When a Ti atom (bonded to 4 I, and to O of the surface) of intact adsorbed TiI4 on (-111)-oriented monoclinic HfO2 after surface hydroxylation (2.3 × 10¹⁴ terminal and 2.3 × 10¹⁴ bridging OH groups/cm²) (adsorbate coverage of 0.76 per nm²) is calculated with HSE06 ΔSCF on r²SCAN+rVV10 geometries (remark: its lab check passed, but had no case like this; its calibration, in a metal, may not carry over; a bond of the surface opens; less sure, as electrons probably drifted into a level that the hole pulls down; less sure for a transition metal in a compound), the binding energy E_b of the titanium 2p3/2 level with respect to the vacuum level of the surface without adsorbates (calibrated to one measured line) is 462.25 eV. When the Mn-O pair (Mn on Al's site and interstitial O) in Al (Fm-3m) (108-site supercell, 4.35 Å apart, sharing 1 host neighbour, O beside 4 Al) is calculated with RPBE on rescaled r²SCAN geometries (remark: not checked against measurements; may not be converged with the k-mesh), the binding energy (positive for attraction) is 0.026 eV. When an O atom (bonded to 2 Ga and 2 Zn; 2.65 Å from the defect) at interstitial H (charge +1; as a hydroxyl; nearest metals Zn at 2.4 Å, Zn at 2.4 Å, In at 2.5 Å, In at 2.6 Å and Ga at 2.7 Å) in a-In–Ga–Zn–O with cation ratio In:Ga:Zn = 2:1:2 is calculated with r2SCAN meta-GGA (remark: not checked against measurements; a learned potential made the glass; without the cell's charged background, about 0.2 eV higher per unit of positive charge; with the core hole its sign may differ), the initial-state oxygen 1s core-electron binding energy minus its mean value in the film without defects is 0.59 eV and the O 1s binding energy shift in the initial-state approximation, relative to the same atom without the defect is 0.12 eV. When the elementary step CHOH(ad) → CH(ad) + OH(ad) on HfSi(210) terminated by Si atoms (axis order b < c < a) is calculated with harmonic transition-state theory on rev-vdW-DF2 (remark: this method missed its lab check on barriers), the log10(k_f/s⁻¹) at 200 °C is 11.3, the log10(k_f/s⁻¹) at 300 °C is 11.7, the log10(k_f/s⁻¹) at 400 °C is 11.9 and the log10 of the reverse reaction rate per site in s⁻¹ at unit coverages and 300 °C is -2.1. We ran r2SCAN meta-GGA on a Ga atom (bonded to 5 O; 2.52 Å from the defect) at interstitial H (charge -1; as a hydroxyl; nearest metals Ga at 2.5 Å, In at 2.7 Å, In at 2.8 Å, In at 3.0 Å and In at 3.1 Å) in non-crystalline In-Ga oxide of metal composition In:Ga = 2:1 (remark: not checked against measurements; a learned potential made the glass; it may ionize in a larger cell; metals trap two of the electrons, and in HSE06 such forms are almost never as stable as charge +1; includes a lasting rearrangement of the glass; without the cell's charged background, about 0.2 eV higher per unit of positive charge; with the core hole its sign may differ) and found that its initial-state gallium 1s core-electron binding energy minus its mean value in the film without defects is -0.24 eV and its Ga 1s binding energy shift in the initial-state approximation, relative to the same atom without the defect is -0.40 eV. When the gas-phase abstraction Al(CH3CH(CH3)O)(CH3)2 + H → Al(CH3CH(CH3)O)(CH2)(CH3) + H2 is calculated with r²SCAN-D4//ωB97X-D3(BJ), the ΔH of reaction at 298 K is -31.4 kJ mol⁻¹. When Co impurity in ScAl (Pm-3m, no. 221) (Δμ_i ≤ 0 and vacancy E_f ≥ 0 as the only bounds on the rich limits, no limits from other compounds) is calculated with r2SCAN meta-GGA (remark: this method missed its lab check; this route is in doubt), the equilibrium activation energy Q for diffusion via Al vacancies in the Sc-rich limit, measured from its lowest-energy site is 3.29 eV and the equilibrium activation energy for diffusion by the Al vacancy mechanism, relative to its most stable site (Al-rich limit) is 4.33 eV. We ran HSE06 (partly with r²SCAN force constants) + T-matrix on Pt on Al's site in alpha-Al2O3 (R-3c) (charge -3, Pt relaxed off the site) (remark: not checked against measurements; the defect's scattering is probably a little low; a charged defect's resonance can depend on the cell's size) and found that its lowest phonon resonance frequency (sharp or broad resonance) in the scattering phase shifts is 2.6 THz. When the reaction Si-O + H2 → Si-H + H-O of one molecule with one Si-O bond in amorphous-phase MgSiO3 (one representative site: d(Si–O) = 1.63 Å, attacked Si neighbors 4 O, leaving O neighbors 1 Si + 2 Mg, ∠Si–O–X = 117°, 125° from this bond) is calculated with r²SCAN+rVV10 (remark: barely checked against measurements; a learned potential made the glass; other bonds change too; probably about 0.2 eV too low, to judge by coupled cluster on molecules; the search is unsure in glasses with a metal; the highest of 3 saddles; includes the molecule's move from another atom, where it may react more easily; a higher saddle may lie on the way), the transition-state energy above the molecule's lowest state beside the bond is 2.09 eV. We ran transition-state theory on RPBE with r²SCAN+rVV10's prefactor on an isolated W adatom on Ta(110) with 25% Mo in the top layer (remark: not checked against measurements; the added element's arrangement is assumed; the prefactor is assumed, and may be tenfold off) and found that its per-path rate constant for adatom exchange with a surface atom at 25 °C is 8.4e-20 s⁻¹, its per-path rate constant for adatom exchange with a surface atom at 100 °C is 1.7e-13 s⁻¹, its per-path rate constant for adatom exchange with a surface atom at 250 °C is 2.8e-06 s⁻¹ and its per-path rate constant for adatom exchange with a surface atom at 400 °C is 0.027 s⁻¹. When decohesion at a (111) layer of phosphorus atoms substituting for silicon in Si (Fd-3m, no. 227) (P areal density 3.9 nm⁻², i.e. 1 per 2 in-plane primitive cells, uncharged cell, interlayer spacing 2.36 Å at the cut) is calculated with r2SCAN meta-GGA (remark: not checked against measurements), the change in work of separation per P solute atom vs. the undoped crystal, without surface relaxation is -1.58 eV, the critical cleavage stress σ_c for rigid separation is 17.4 GPa and the relative shift of the maximum traction from the pure-crystal value is -21.8 %. When Ge diffusion by exchange with a vacancy in PtAl2 (Fm-3m, no. 225) (substitutional on the Al site, paired with V_Al) is calculated with r2SCAN meta-GGA (remark: not checked against measurements), the binding energy of the solute–vacancy pair (positive values mean binding) is 0.19 eV. We ran RPBE on r²SCAN geometries on Mg at an Ti site in a-Ti35Al15N50 (mean value over the sites sampled) (remark: not checked against measurements; a learned potential made the glass) and found that its substitution energy with bulk Mg and bulk Ti as reference states is 1.02 eV. When a shorted metal-ferroelectric-metal structure of Pca2_1 Hf0.5Zr0.5O2(001) with Ti-terminated TiN(111) as top and bottom electrodes (8 cation planes thick, ordered alloy, rock-salt TiN strained to fit the film, abrupt single-domain model, polarization counted from cubic fluorite, polarized from bottom to top, with one added H atom in the bottom electrode, one per 79 Å², neutral cell) is calculated with r²SCAN+rVV10 (remark: not checked against measurements; the film became distorted at an interface), the energy to add one H relative to H2 at 0 K, uncorrected is 1.97 eV, the net electrons gained by the bottom electrode's host atoms from the defect (QTAIM) is -0.32, the excess Bader electron count due to the defect, summed over the top electrode's own atoms is -0.16, the Bader charge of the added H is -0.40 e and the depth of the added H past the electrode's first metal plane is 2.58 Å. We ran r2SCAN meta-GGA on wurtzite CdS (P63mc) with Al on 1.39% of the Cd sites (2.8×10²⁰ cm⁻³) (periodic array of neutral dopants, at the undoped r2SCAN+rVV10 lattice, no spin-orbit coupling) (remark: the same calculation in HSE06 missed its lab check) and found that its computed energy gap change of the dopant-free host with an equal number of excess electrons in a homogeneous neutralizing background is -0.008 eV, its increase in the optical gap ΔE_g,opt (undoped host, equal electron density in jellium) is 0.762 eV, its optical mass m_opt with the donors replaced by host atoms and jellium at the same free-electron count is 0.304 m0 and its unscreened ħω_p (undoped host, same electron count, jellium background) is 1.12 eV. We ran r2SCAN meta-GGA on Be interstitial migration in TiSi (Pnma, no. 62) (cell edges ordered b < c < a) and found that its net atomic charge of Be from Bader analysis, lowest-energy state is 0.93 e, its magnetic moment of Be in the lowest-energy state is 0 μB, its ground-state relaxation volume is 7.8 Å^3, its minimum Be-Ti distance in the ground state is 2.23 Å and its minimum Be-Si distance in the ground state is 2.23 Å.